First-principles data

At the r2SCAN+rVV10 level, initially bare Cu₂O(111) after substitution of 2.4 O per nm², each by 2 Cl (1.24 nm² cell) (remark: a rebuilt layer, which a real surface needn't reach; from a provisional projection) shows a mean Cl-Cu ICOHP (added Cl bonded to 2 Cu) of -2.29 eV and a mean Cl-Cu bond order ICOBI (added Cl bonded to 2 Cu) of 0.33.